Calculated properties

a learned potential, Reuss's bound at 300 K, on a structure that the potential relaxed and DFT didn't gives Ni7Cd6 (space group R-3m) a Reuss bulk modulus at 300 K from a machine-learning interatomic potential of 111.7 GPa. a learned potential, Reuss's bound at 300 K, on a structure that the potential relaxed and DFT didn't predicts that MgNi2Sn (space group Fm-3m) has a Reuss bulk modulus at 300 K from a machine-learning interatomic potential of 115.8 GPa. a learned potential, Reuss's bound at 300 K, on a structure that the potential relaxed and DFT didn't predicts that Be$_3$SiO$_5$ (space group P2$_1$, No. 4) has a Reuss bulk modulus at 300 K from a machine-learning interatomic potential of 153.6 GPa. a learned potential, Reuss's bound at 300 K, on a structure that the potential relaxed and DFT didn't predicts that MgNi (space group Fd$\bar{3}$m, No. 227) has a Reuss bulk modulus at 300 K from a machine-learning interatomic potential of 76.8 GPa. a learned potential, Reuss's bound at 300 K, on a structure that the potential relaxed and DFT didn't gives Y$_4$Cr$_2$NbSbO$_{14}$ (space group C2/m, No. 12) a Reuss bulk modulus at 300 K from a machine-learning interatomic potential of 191.2 GPa. a learned potential, Reuss's bound at 300 K, on a structure that the potential relaxed and DFT didn't gives Sc$_2$SnS$_5$ (space group C2/m, No. 12) a Reuss bulk modulus at 300 K from a machine-learning interatomic potential of 41.1 GPa. a learned potential, Reuss's bound at 300 K, on a structure that the potential relaxed and DFT didn't predicts that Sr$_6$Mg$_{23}$Pb (space group Fm$\bar{3}$m, No. 225) has a Reuss bulk modulus at 300 K from a machine-learning interatomic potential of 27.4 GPa. a learned potential, Reuss's bound at 300 K, on a structure that the potential relaxed and DFT didn't predicts that ScMg$_3$B$_8$ (space group P6/mmm, No. 191) has a Reuss bulk modulus at 300 K from a machine-learning interatomic potential of 153.5 GPa. a learned potential, Reuss's bound at 300 K, on a structure that the potential relaxed and DFT didn't predicts that MgMnNi4SnGe (space group F-43m) has a Reuss bulk modulus at 300 K from a machine-learning interatomic potential of 129.0 GPa.